{"compound": "Rb2HoBiS4", "space_group": "P2/m, no. 10", "method": "r2SCAN+rVV10", "m_e* [m0]": 0.45}
{"compound": "FrLiCdS2", "space_group": "I-4m2, no. 119", "method": "r2SCAN+rVV10", "m_e* [m0]": 0.24}
{"compound": "LaY2Sn", "space_group": "P4/mmm, no. 123", "method": "r²SCAN", "electric field gradient V_zz at Sn [×10²¹ V/m²]": 3.53, "EFG asymmetry parameter η at the Sn site": 0.00}
{"compound": "LaIr4Zn8", "space_group": "I4/mmm, no. 139", "method": "r²SCAN", "lanthanum 5d occupation number per atom": 2.6, "normalized first moment of the occupied La 5d projected density of states about E_F [eV]": -3.22, "lanthanum 4f occupation number per atom": 0.2, "normalized first moment of the occupied La 4f projected density of states about E_F [eV]": -2.39, "iridium 5d occupation number per atom": 8.5, "normalized first moment of the occupied Ir 5d projected density of states about E_F [eV]": -2.70}
{"compound": "Y6FeSi2S14", "space_group": "P3, no. 143", "method": "r²SCAN", "yttrium 4d occupation number per atom": 1.7, "iron 3d occupation number per atom": 6.3, "centroid of the occupied Fe 3d PDOS (E_VBM = 0) [eV]": -3.11, "silicon 3p occupation number per atom": 2.2, "sulfur 3p occupation number per atom": 4.7, "centroid of the occupied S 3p PDOS (E_VBM = 0) [eV]": -3.33}
{"compound": "RhPd6Pt12", "space_group": "R-3, no. 148", "method": "r²SCAN", "magnetic moment [μB/atom]": 0.40}
{"compound": "SrFeO2Cl", "space_group": "C2/m", "method": "r2SCAN+U shifted to the HSE06 gap", "refractive index (589 nm, nearly ⊥ ab plane)": 1.82, "refractive index n at 16° from [100] (λ = 589 nm)": 1.93, "refractive index at 589 nm for light polarized at 16° to b": 1.96}
{"compound": "Sr4CaMg2", "space_group": "R-3m, no. 166", "method": "r²SCAN", "hyperbolic window width [eV]": 0.00, "average imaginary part of the interband relative permittivity (800–2500 nm)": 27}
{"compound": "Na3LiTi2F12", "space_group": "P-421c", "method": "HSE", "calculated band-gap energy [eV]": 7.22}
{"compound": "ZnGa5O8", "space_group": "F-43m, no. 216", "method": "r²SCAN", "minimum Ga–O interatomic distance [Å]": 1.97, "minimum Zn–O interatomic distance [Å]": 1.99}
{"compound": "TlSn(SO4)2", "space_group": "R-3, no. 148", "method": "r²SCAN", "minimum S–O interatomic distance [Å]": 1.45, "minimum Sn–O interatomic distance [Å]": 2.24, "minimum Tl–O interatomic distance [Å]": 3.01}
{"compound": "Ba2MnF6", "space_group": "P-3m1", "method": "r2SCAN+U", "mean Ba Bader volume [Å³]": 22.4, "mean Mn Bader volume [Å³]": 9.8, "mean F Bader volume [Å³]": 13.5}
{"compound": "Sr2Ir4ZnSb3", "space_group": "P-4m2, no. 115", "method": "r²SCAN", "iridium 5d occupation number per atom": 8.4, "normalized first moment of the occupied Ir 5d projected density of states about E_F [eV]": -2.73, "zinc 3d occupation number per atom": 10, "normalized first moment of the occupied Zn 3d projected density of states about E_F [eV]": -7.24, "antimony 5s occupation number per atom": 1.6, "normalized first moment of the occupied Sb 5s projected density of states about E_F [eV]": -10.50}
{"compound": "Ni4Rh4Cu", "space_group": "I4/mmm, no. 139", "method": "r²SCAN", "small-sphere absorption in water over the 400–700 nm range [μm²/μm³]": 11, "small-sphere absorption in water over the 700–1350 nm range [μm²/μm³]": 2.5}
{"compound": "CrPd15Sb4", "space_group": "P4/mmm, no. 123", "method": "r²SCAN", "average volume per atom [Å3/atom]": 16.0}
{"compound": "Sr3Ir2H12", "space_group": "P-3m1, no. 164", "method": "r²SCAN", "elastic tensor component C11 [GPa]": 80.8, "elastic tensor component C12 [GPa]": 34.7, "elastic tensor component C13 [GPa]": 22.5, "elastic tensor component C33 [GPa]": 76.5, "elastic tensor component C44 [GPa]": 15.3, "elastic tensor component C14 [GPa]": -8.3}
{"compound": "MgTiCo4", "space_group": "F-43m, no. 216", "method": "r²SCAN", "PDOS(E_F) of titanium 3d orbitals per eV per atom of Ti": 0.89, "PDOS(E_F) of cobalt 3d orbitals per eV per atom of Co": 1.28}
{"compound": "berlinite (AlPO4)", "space_group": "P3121", "method": "r²SCAN", "bulk-to-shear modulus ratio": 0.99, "compressional wave velocity [km s⁻¹]": 5.45, "S-wave velocity V_S [km s⁻¹]": 3.57, "average acoustic velocity [km s⁻¹]": 3.92, "θ_Debye [K]": 496, "minimal lattice thermal conductivity (k_min) [W m-1 K-1]": 1.3, "observed": "longitudinal speed of sound 5.29 km/s (α-quartz type, 298 K, Hill average from single-crystal constants, ultrasonic pulse), transverse speed of sound 3.55 km/s (α-quartz type, 298 K, Hill average from single-crystal constants, ultrasonic pulse), Debye temperature 492.5 K (α-quartz type, 298 K, from elastic constants, ultrasonic pulse)"}
{"compound": "Sr2Fe3O3S2", "space_group": "Pbam", "method": "r²SCAN", "elastic tensor component C11 [GPa]": 117, "elastic tensor component C12 [GPa]": 54.4, "elastic tensor component C13 [GPa]": 105, "elastic tensor component C22 [GPa]": 127, "elastic tensor component C23 [GPa]": 59.8, "elastic tensor component C33 [GPa]": 202}
{"compound": "CsCl-type SrTe", "method": "r2SCAN + SOC", "valence-band spin-splitting energy [meV]": 0.00, "spin-splitting coefficient α_VB [eV Å]": 0.00, "spin splitting of the conduction band [meV]": 0.00, "conduction-band spin-splitting coefficient α [eV Å]": 0.00}
{"compound": "LaNdAl2O6", "space_group": "Imm2, no. 44", "method": "r²SCAN", "minimum Al–O interatomic distance [Å]": 1.90, "minimum Nd–O interatomic distance [Å]": 2.42, "minimum La–O interatomic distance [Å]": 2.44}
{"compound": "NaTl-type LiCd", "space_group": "Fd-3m, no. 227", "method": "r²SCAN", "remark": "metallic, and in good metals electrons carry most of the heat", "bulk-to-shear modulus ratio": 2.21, "compressional wave velocity [km s⁻¹]": 3.44, "S-wave velocity V_S [km s⁻¹]": 1.83, "average acoustic velocity [km s⁻¹]": 2.05, "θ_Debye [K]": 230, "minimal lattice thermal conductivity (k_min) [W m-1 K-1]": 0.56}
{"compound": "CoTi2S4", "space_group": "Fd-3m", "method": "r²SCAN", "electronic DOS at the Fermi energy [per eV per atom]": 0.42}
{"compound": "Na2HfTe3O12", "space_group": "R-3m", "method": "r²SCAN", "average Na Bader charge [e]": 0.93, "average Hf Bader charge [e]": 2.78, "average Te Bader charge [e]": 3.52, "average O Bader charge [e]": -1.27}